First-principles data

model 3 of the SiO2/Si(001) interface, Si atom (bonded to 2 O at 1.64 to 1.65 Å and 2 Si at 2.32 to 2.35 Å; 0.6 Å from the defect's centre; 0.9 Å into the Si from the interface) at a regular Si-Si bond with added F (charge 0; spin moment 1 μB; 0.5 Å into the Si from the interface) in a stack | hybrid DFT (HSE06) (remark: one small model of the interface; the passivant doesn't stay bonded at the defect; the named bond stays whole, and another breaks) | ground-state intrinsic atomic orbital charge q_IAO of Si 1.04 e
HfSiO4 on Si(001), Si atom (bonded to 3 Si at 2.29 to 2.41 Å; 0.0 Å from the defect's centre; 1.0 Å into the Si from the interface) at a Si dangling bond (backed by three Si) (charge +1; 1.0 Å into the Si from the interface) in a stack | hybrid DFT (HSE06) (remark: one small model of the interface) | ground-state intrinsic atomic orbital charge q_IAO of Si 0.22 e
SiO2 on the polar faces of 4H-SiC (model 3), Si atom (bonded to 3 C at 1.89 to 1.91 Å; 0.0 Å from the defect's centre; 0.7 Å into the 4H-SiC from the interface at the Si face (0001) of 4H-SiC) at a Si dangling bond (backed by three C) (charge 0; spin moment 1 μB; 0.7 Å into the 4H-SiC from the interface at the Si face (0001) of 4H-SiC) in a stack | hybrid DFT (HSE06) (remark: one small model of the interface) | ground-state intrinsic atomic orbital charge q_IAO of Si 0.74 e
SiO2/Si0.75Ge0.25(110) stack with the Si0.75Ge0.25 coherently strained to silicon, Si atom (bonded to 2 O at 1.58 to 1.59 Å and 1 Si at 2.29 Å; 0.0 Å from the defect's centre; 1.0 Å into the amorphous SiO2 from the interface) at a Si dangling bond (backed by two O and one Si) (charge +1; 1.0 Å into the amorphous SiO2 from the interface) in a stack | hybrid DFT (HSE06) (remark: one small model of the interface) | ground-state intrinsic atomic orbital charge q_IAO of Si 1.40 e